Simulation summary

* WCs₃O₃F₃ (R3, no. 146): TM formation energy -2.59 eV atom⁻¹
* Hg₂Te₂Se₃S (Cm, no. 8), -1.5% biaxial strain in the (001) plane: rVV10 computed electronic band gap 0.22 eV
* PbZnSr₂Te₄ (P2/m, no. 10): evGW@r2SCAN computed electronic band gap 1.55 eV
* ZnMg₂O₃ (Cc, no. 9), -1.2% biaxial strain in the (001) plane: DD-r2SCANH computed minimum direct band gap 5.918 eV
* BiKRbCs (F4̄3m, no. 216): GGA-PBEsol G_VRH 7.28 GPa, Hill-averaged Young's modulus 18.13 GPa, C11 17.62 GPa, C12 9.01 GPa, C44 10.34 GPa
* Tl2HgSiSe4 (I-42m): r²SCAN (remark: without LO-TO splitting) maximum zone-center phonon frequency (no LO-TO splitting) 395 cm⁻¹
* GaAl2N3 (Immm): WC (remark: doubtful: it includes the strain energy of another functional's geometry) formation energy -1.13 eV atom⁻¹
* Pb₂Ti₃ZrO₄ (Amm2, no. 38): r2SCAN+rVV10 total magnetic moment per atom 0.26 μ_B/atom